Calculated properties

At the ωB97M-V/SMD//B3LYP-D4 level, the breaking of the germanium-germanium bond in Ge(OH)F₂-GeH₃ (a molecular model of germanium) by the HF₂⁻ ion in water (3 further explicit waters, etchant at 1 mol/L, associative path) (remark: this method missed its lab check; B3LYP-D4 and ωB97M-V disagree, so the saddle may be misplaced; ωB97M-V's barriers for Ge and SiGe are far above those from measured etch rates) shows a Gibbs energy barrier at 25 °C (largest rise from the reactants or any minimum reached first) of 134.3 kJ/mol, a log10 of the Eyring rate per bond in s⁻¹ (25 °C, 1 mol/L of etchant) of -10.7 and a log10 of the second-order Eyring rate constant per bond in L mol⁻¹ s⁻¹ (25 °C, dilute limit) of -10.7.
At the r2SCAN-D4/SMD//B3LYP-D4 level, aqueous-phase scission of the silicon–oxygen bond in SiF₃-OSiH₃ (a molecular model for SiO₂) by the HF₂⁻ ion (1 further explicit water, etchant at 1 mol/L, an alternative to the lowest path found, associative path) (remark: this method missed its lab check; rough, as a constrained structure stands in for a saddle; with so few waters the barrier may be far off) shows a Gibbs energy barrier at 25 °C (largest rise from the reactants or any minimum reached first) of 27.6 kJ/mol.
According to r2SCAN-D4/SMD//B3LYP-D4, the aqueous cleavage of the Si-H bond of SiH-H on an edge of a ten-atom cage cut from silicon and capped with H, as on a (100) face (a cluster model of silicon) by F⁻ with NH4⁺ (3 further explicit waters, etchant at 1 mol/L, its parts already together, direct path with no adduct) (remark: this method missed its lab check; a lower path may exist) has a Gibbs energy barrier at 25 °C (largest rise from the reactants or any minimum reached first) of 86.6 kJ/mol and a log10 of the Eyring rate per bond in s⁻¹ (25 °C, 1 mol/L of preassociated etchant) of -2.4.
According to LC-ωPBE-D3(BJ)/SMD//B3LYP-D4, the aqueous oxidation of the Si-Si bond of SiH(OSiH3)2-SiH3 (a cluster model of silicon's native oxide) by ClO⁻ (3 further explicit waters, etchant at 1 mol/L, multistep oxidation) (remark: this method missed its lab check; only the oxidant's O transfer was searched, and its Cl transfer may be much faster) has a Gibbs energy barrier at 25 °C (largest rise from the reactants or any minimum reached first) of 54.9 kJ/mol and a log10 of the Eyring rate per bond in s⁻¹ (25 °C, 1 mol/L of etchant) of 3.2.
At the LC-ωPBE-D3(BJ)/SMD//B3LYP-D4 level, the aqueous cleavage of the Si-O bond of Si(OH)2-O in the ring Si(OH)2O(SiH2O)3 (a cluster model of SiO2) by HF (3 further explicit waters, etchant at 1 mol/L, an alternative to the lowest path found, associative path) (remark: this method missed its lab check) shows a Gibbs energy barrier at 25 °C (largest rise from the reactants or any minimum reached first) of 56.8 kJ/mol.
At the LC-ωPBE-D3(BJ)/SMD//B3LYP-D4 level, the aqueous cleavage of the Si-O bond of Si(OH)3-OPO(OH)2 (a cluster model of phosphosilicate glass) by OH⁻ with N(CH3)4⁺ (3 further explicit waters, etchant at 1 mol/L, its parts already together, associative path) (remark: this method missed its lab check) shows a Gibbs energy barrier at 25 °C (largest rise from the reactants or any minimum reached first) of 51.6 kJ/mol and a log10 of the Eyring rate per bond in s⁻¹ (25 °C, 1 mol/L of preassociated etchant) of 3.8.
According to LC-ωPBE-D3(BJ)/SMD//B3LYP-D4, Si(SiH₃)₂F-SiH₃ + H₂O₂ + F⁻ in water, oxidation at the Si-Si bond (cluster model of silicon) (3 further explicit waters, etchant at 1 mol/L, its parts already together, multistep oxidation) (remark: this method missed its lab check) has a Gibbs energy barrier at 25 °C (largest rise from the reactants or any minimum reached first) of 66.0 kJ/mol and a log10 of the Eyring rate per bond in s⁻¹ (25 °C, 1 mol/L of preassociated etchant) of 1.2.
According to r2SCAN-D4/SMD//B3LYP-D4, the aqueous-phase reaction of HF plus H₃PO₄ with the low-k SiCOH model cluster Si(CH₃)₂(OH)–OSiH₃ that breaks the Si–O bond (3 further explicit waters, etchant at 1 mol/L, its parts already together, an alternative to the lowest path found, associative path) (remark: this method missed its lab check) has a Gibbs energy barrier at 25 °C (largest rise from the reactants or any minimum reached first) of 70.7 kJ/mol.
According to PBE0-D3(BJ)/SMD//B3LYP-D4, the aqueous oxidation of the Ge-Ge bond of Ge(OGeH3)2(GeH3)-GeH3 (a cluster model of germanium under its native oxide) by H2O2 (3 further explicit waters, etchant at 1 mol/L, multistep oxidation) (remark: this method missed its lab check; ωB97M-V's barriers for Ge and SiGe are far above those from measured etch rates) has a Gibbs energy barrier at 25 °C (largest rise from the reactants or any minimum reached first) of 119.9 kJ/mol and a log10 of the Eyring rate per bond in s⁻¹ (25 °C, 1 mol/L of etchant) of -8.2.
According to ωB97M-V/SMD//B3LYP-D4, the aqueous cleavage of the Si-N bond of Si(CH3)(OH)2-NHSiH3 (a cluster model of SiCN) by water (helped by NH3) (3 further explicit waters, etchant at 1 mol/L, an alternative to the lowest path found, associative path) (remark: this method missed its lab check; ωB97M-V's Si-N barriers are far below those from measured etch rates) has a Gibbs energy barrier at 25 °C (largest rise from the reactants or any minimum reached first) of 86.4 kJ/mol.
According to LC-ωPBE-D3(BJ)/SMD//B3LYP-D4, the aqueous cleavage of the W-O bond of WO2(OH)-OWO2OH (a cluster model of WO3) by F⁻ (1 further explicit water, etchant at 1 mol/L, a path on which the metal first binds the new group) (remark: this method missed its lab check; rough, as its top isn't a saddle; the metal has fewer neighbors than in many solids, so may react far more easily than its film; the metal may hold too few waters; with so few waters the barrier may be far off; ωB97M-V's barriers on metals are below measured ones; forms with a further bridge, which can be much lower, were left out) has a Gibbs energy barrier at 25 °C (largest rise from the reactants or any minimum reached first) of 38.3 kJ/mol and a log10 of the Eyring rate per bond in s⁻¹ (25 °C, 1 mol/L of etchant) of 6.1.
At the ωB97M-V/SMD//B3LYP-D4 level, the aqueous cleavage of the Si-B bond of SiH2(OH)-BH3⁻ (a cluster model of boron-doped silicon) by water (helped by NH3) (3 further explicit waters, etchant at 1 mol/L, direct path with no adduct) (remark: this method missed its lab check) shows a Gibbs energy barrier at 25 °C (largest rise from the reactants or any minimum reached first) of 148.9 kJ/mol, a log10 of the Eyring rate per bond in s⁻¹ (25 °C, 1 mol/L of etchant) of -13.3 and a log10 of the second-order Eyring rate constant per bond in L mol⁻¹ s⁻¹ (25 °C, dilute limit) of -13.3.